In4AlP3Sb2 (Imm2), cell parameters taken from In4AlAs3Sb2
functional: MACE-MPA-0 (machine-learned potential)
compression modulus: 41 GPa